At the GGA-PBEsol level, ordered SnS0.5Se0.5 (P4/mmm, tetragonal) (remark: doubtful: it includes the strain energy of another functional's geometry) shows an E − E(R-3m ordering) of 11.20 meV per atom.
At the LDA level, PtPd (Imma, orthorhombic) shows an E − E(R-3m ordering) of 4.575 meV per atom.
According to GGA-PBEsol, NiCoSi4 (Fd-3m, cubic) (remark: doubtful: it includes the strain energy of another functional's geometry) has an E − E(R-3m ordering) of -0.027 meV per atom.
At the GGA-PBE level, NbVC2 (Fd-3m, cubic) (remark: doubtful: it includes the strain energy of another functional's geometry) shows an E − E(R-3m ordering) of 0.555 meV per atom.
At the vdW-DF-cx level, Nb2CN (Imma, orthorhombic) (remark: doubtful: it includes the strain energy of another functional's geometry) shows an E − E(R-3m ordering) of 14.95 meV per atom.
According to MACE-MPA-0 (machine-learned potential), MgCa (Imma, orthorhombic) has an E − E(R-3m ordering) of -36.30 meV per atom.
According to GGA-PBEsol, BiKS2 (Cmmm, orthorhombic) (ordered, space group P2/m, 67% unlike pairs) has an E − E(R-3m ordering) of 249.7 meV per atom.
According to GGA-PBEsol, ordered Mg0.5Cd0.25Zn0.25O (C2, monoclinic) has an E − E(R-3m ordering) of 14.53 meV per atom.
At the WC level, ordered PbS0.5Se0.5 (Fd-3m, cubic) (remark: doubtful: it includes the strain energy of another functional's geometry) shows an E − E(R-3m ordering) of 0.002 meV per atom.
According to LDA, MgCaS2 (Imma, orthorhombic) (remark: doubtful: it includes the strain energy of another functional's geometry) has an E − E(R-3m ordering) of 21.03 meV per atom.
According to PET-OMAD-S (machine-learned potential), TaScC2 (P4/mmm, tetragonal) has an E − E(R-3m ordering) of 52.25 meV per atom.
According to PET-MAD-S 1.6 (machine-learned potential), ordered AgCl0.5Br0.5 (P4/mmm, tetragonal) has an E − E(R-3m ordering) of 4.025 meV per atom.
According to GGA-PBEsol, AuPd (Imma, orthorhombic) has an E − E(R-3m ordering) of -8.337 meV per atom.
At the MEAM (force field) level, CoPd (Imma) shows an E − E(R-3m ordering) of -7.694 meV per atom.
At the GGA-PBEsol level, LiSbTe2 (Imma, orthorhombic) shows an E − E(R-3m ordering) of 30.16 meV per atom.
According to BLYP, NbHfC2 (P4/mmm, tetragonal) (remark: doubtful: it includes the strain energy of another functional's geometry) has an E − E(R-3m ordering) of 12.88 meV per atom.
At the MACE-MPA-0 (machine-learned potential) level, AlMg (Fd-3m, cubic) shows an E − E(R-3m ordering) of 12.56 meV per atom.
According to PET-OMAD-S (machine-learned potential), ordered Sn0.5Ge0.5Te (Imma, orthorhombic) has an E − E(R-3m ordering) of 11.05 meV per atom.
At the GFN1-xTB (tight binding) level, ordered PbSe0.5Te0.5 (C2/m, monoclinic) (ordered, space group P2/m, 50% unlike pairs) shows an E − E(R-3m ordering) of 0.004 meV per atom.
At the GGA-PBEsol level, ordered Sr0.5Ca0.5F2 (Fd-3m, cubic) shows an E − E(R-3m ordering) of 0.216 meV per atom.
At the PBEsol+D3(BJ) level, ordered Ba0.5Sr0.5F2 (Fd-3m, cubic) (remark: doubtful: it includes the strain energy of another functional's geometry) shows an E − E(R-3m ordering) of 0.348 meV per atom.
According to GGA-PBEsol, MgZnO2 (P4/mmm) (remark: doubtful: it includes the strain energy of another functional's geometry) has an E − E(R-3m ordering) of -5.226 meV per atom.
At the GGA-PBE level, CoFe (Fd-3m) (remark: doubtful: it includes the strain energy of another functional's geometry) shows an E − E(R-3m ordering) of 12.80 meV per atom.